Task: estimate the DFT-LDA result for a two-dimensional (2D) nanosheet of BiSbSeTe2 (space group C2/m, No. 12) (1 monolayer).
Answer: cleavage energy 0.3 J/m2